Simulation summary

Within DFT-HSE06, CaCo2SiGa (space group I4mm, no. 107) is found to have a lowest optical phonon at the zone centre (negative if imaginary) of 175.3 cm⁻¹. ZnTa2O6 (space group P4_2/mnm, no. 136) (uniaxial strain ∥ [001]: +3%, transverse dimensions constant) was studied in r²SCAN+D3(BJ), where its calculated band gap equals 3.29 eV. In the lab, unstrained ZnTa2O6 (Pbcn) shows a band gap of 4.36 eV. Be4SeTe3 (space group P-4m2) was studied in DFT-PBEsol, where its mean electron mass equals 0.36 m_e. Within DFT-HSE06, PbCdSn2Sb4 (space group I-4, no. 82) is found to have an energy of formation of 0.05 eV/atom.